Calculated properties

compound & space group & method & maximum local spin moment [μB] \\
\hline
Nb₂Ni₁₂P₇ & P6̄, No. 174 & DFT-PBE & 0.000 \\
K2CrO3 & Cmce & PBE+U & 1.910 \\